Calculated properties

r²SCAN with HSE06 band edges gives Ru3Os/a-HfO2 (remark: a learned potential made the glass; doubtful) a p-type SBH of 3.43 eV. r²SCAN with HSE06 band edges gives NiSc/a-HfSiO4 (remark: a learned potential made the glass; doubtful) a p-type SBH of 5.031 eV. r²SCAN with HSE06 band edges predicts that Co3Mo/a-ZrO2 (remark: a learned potential made the glass; doubtful) has a p-type SBH of 3.616 eV. r²SCAN with HSE06 band edges predicts that largely disordered LaTa on amorphous ZrO2 (remark: a learned potential made the glass; doubtful) has a p-type SBH of 4.371 eV.